Q: What does HSE06 give for Sr2Ca2AsBiO (I4mm, No. 107) (fixed Sr2Ca2SbBiO cell)?
A: The calculated smallest direct gap is 1.692 eV.

Q: What does HSE06 give for Al6C3N2 (R-3m, No. 166)?
A: The calculated smallest direct gap is 1.307 eV.

Q: What does DD-RSH-CAM give for AgCdPS4 (I-4, No. 82) (fixed NaCdPS4 cell)?
A: The calculated smallest direct gap is 3.816 eV.

Task: estimate the LDA result for Sc4N2Te3 (Pnma, No. 62) (uniaxially strained by -1.5% along [100]).
Answer: calculated smallest direct gap 0.943 eV

Task: estimate the B3LYP result for Sc2InSbO6 (R3, No. 146) (fixed Sc2BiSbO6 cell).
Answer: calculated smallest direct gap 3.552 eV

Q: What does HSE06 give for scheelite LuNbO4 (I41/a)?
A: The calculated smallest direct gap is 5.576 eV and the hole mass (harmonic mean over directions) is 2.025 m_e.

Task: estimate the DD-r²SCANH result for C27H22N2O (P-1, No. 2).
Answer: calculated smallest direct gap 3.615 eV

Task: estimate the r²SCAN+rVV10 result for C3H6CrN2O6 (P2_1/m, No. 11) (under 0.5 GPa pressure).
Answer: calculated smallest direct gap 1.571 eV

Task: estimate the HSE06 result for double perovskite NaLa2TaO6 (biaxially strained by +1.6% in the (100) plane).
Answer: calculated smallest direct gap 5.763 eV

Task: estimate the mTASK result for UBi2O6 (P-3m1, No. 164) (biaxially strained by +1% in the (0001) plane).
Answer: calculated smallest direct gap 2.304 eV

Task: estimate the HSE06 result for Pb3Sn2S3Te2 (R3m, No. 160).
Answer: calculated smallest direct gap 0.462 eV

Q: What does rVV10 give for Rb2TeBr2Cl2I2 (C2/m, No. 12) (uniaxially strained by -1.5% along [010])?
A: The calculated smallest direct gap is 2.197 eV.

Q: What does HSE06 give for Cs4Ca4AsPSb2 (Aem2, No. 39) (under 3 GPa pressure)?
A: The calculated smallest direct gap is 2.474 eV.

Task: estimate the B1WC result for Cd2Zn4STe2Se3 (Cm, No. 8) (biaxially strained by -3% in the (001) plane).
Answer: calculated smallest direct gap 1.653 eV

In experiments on unstrained HgSe (F-43m), the band gap is 0.0 eV (zero-gap material).
Q: What does rev-vdW-DF2 give for cinnabar-type HgSe (P3221) (+2.4% shear strain between [11-20] and [1-100]) (remark: doubtful: two programs disagree under rev-vdW-DF2)?
A: The calculated smallest direct gap is 0.627 eV.

Task: estimate the r²SCAN+rVV10 result for La3InTe6 (R3m, No. 160).
Answer: calculated smallest direct gap 1.065 eV

Task: estimate the evGW0@PBEsol result for WMoAs2Br2 (P3m1) (+1% biaxial strain in the (0001) plane).
Answer: calculated smallest direct gap 1.319 eV

In the lab, unstrained MgTi2O5 (Cmcm) shows a band gap of 3.6 eV (298 K).
Task: estimate the GFN1-xTB (tight binding) result for karrooite (magnesium dititanate) (+3.6% shear deformation between [010] and [100]).
Answer: calculated smallest direct gap 1.811 eV

Q: What does HSE06 give for SnS2O8 (C2/m, No. 12) (under 3 GPa pressure)?
A: The calculated smallest direct gap is 4.820 eV and the hole mass (harmonic mean over directions) is 3.739 m_e.

Q: What does HSE06 give for monoclinic SrBiO3 (+1.5% shear deformation between [100] and [010])?
A: The calculated smallest direct gap is 2.223 eV, the energy relative to the unstrained cell is 0.715 meV/atom and the shear stress is 0.990 GPa.

Task: estimate the HSE06 result for B7As3Sb4 (R3, No. 146) (biaxially strained by -2.4% in the (0001) plane).
Answer: calculated smallest direct gap 2.371 eV, hole mass (harmonic mean over directions) 0.236 m_e and mean in-plane stress, positive in tension -8.601 GPa

Q: What does HSE06 give for CdBH5 (C2/c, No. 15)?
A: The calculated smallest direct gap is 3.657 eV and the hole mass (harmonic mean over directions) is 1.042 m_e.

Q: What does LDA give for Ti2Sn3S5Se5 (Cm, No. 8) (+4.5% (001) biaxial strain, out-of-plane dimension fixed) (remark: doubtful: the gap is so narrow that the bands may be crossed or inverted)?
A: The calculated smallest direct gap is 0.314 eV.

Q: What does M05-2X give for double perovskite Ca2LaNbO6?
A: The calculated smallest direct gap is 8.391 eV.

Task: estimate the r²SCAN50 result for Hf3PtS2Se6 (P2/m, No. 10) (uniaxially strained by -1% along [010]).
Answer: calculated smallest direct gap 3.113 eV

Task: estimate the LDA result for Cs2NaSbO4 (I-4).
Answer: calculated smallest direct gap 2.645 eV

Experiment gives unstrained La2Sn2O7 (cubic, Fd-3m) an optical gap of 3.93 eV (hydrothermal powder, 13 nm crystallites, from absorption edge, UV-vis diffuse reflectance).
Task: estimate the HSEsol result for pyrochlore lanthanum stannate (uniaxially strained by -1.5% along [110]).
Answer: calculated smallest direct gap 4.405 eV

Experiment gives unstrained Si (diamond, Fd-3m) a smallest direct gap of 3.35 eV (0 K, at zone centre).
Q: What does GW (G0W0 from PBE) give for Si (C2/m) (+3.6% biaxial strain in the (010) plane)?
A: The calculated smallest direct gap is 1.471 eV.

Q: What does DD-r²SCANH give for C6H4Br2O2S (Pc)?
A: The calculated smallest direct gap is 5.692 eV.

Q: What does HISS give for Cs2I3BrF2 (I4mm, No. 107)?
A: The calculated smallest direct gap is 3.235 eV.

Q: What does r2SCAN give for FrCsAu6Se4 (C2/m, No. 12) (biaxially strained by +1.6% in the (010) plane) (remark: doubtful: it relaxed to a cell whose proportions differ from the given one's by over 8%)?
A: The calculated smallest direct gap is 2.272 eV.

When Ga2O3 (R-3c) is measured, the smallest direct gap is 5.3 eV (α (corundum)).
Task: estimate the QSGW result for α-Ga2O3 (R-3c).
Answer: calculated smallest direct gap 6.247 eV